DFT results

| crystal | case | method | remark | F-Zr distance in the product between the atoms that were meant to bond [Å] | length of the new C-O bond in the product [Å] |
|---|---|---|---|---|---|
| bare monoclinic ZrO2(-111) | ligand transfer O* + COF2 → O-COF* + F*, which hands F to a top Zr atom (originally bonded to 6 O), 1.33 nm² cell | r²SCAN+rVV10 | the ligand ends on another atom | 4.32 | 1.26 |